First-principles data

Q: What does r2SCAN give for a Ga atom (bonded to 4 O; 3.40 Å from the defect) at interstitial H (charge -1; as H on metal; nearest metals In at 1.8 Å, In at 2.0 Å, In at 3.3 Å, Zn at 3.4 Å and Ga at 3.4 Å) in low-density a-InGaZnO<sub>4</sub> (ρ = 5.53 g/cm³) (remark: such values missed their lab check; a learned potential made the glass; usually not the lowest form at this charge)?
A: The ⁷¹Ga QCC (C_Q) is -23.6 MHz and the asymmetry parameter of the nuclear quadrupole interaction is 0.87.